DFT results

DFT-r2SCAN run on HfTa₅C₆ in P4/mmm, neutral Hf antisite on the Ta site (site 2 of 3), 48-atom cell finished: average displacement of first-nearest-neighbor atoms away from the defect site = 0.025 Å, largest displacement magnitude among host-lattice atoms = 0.031 Å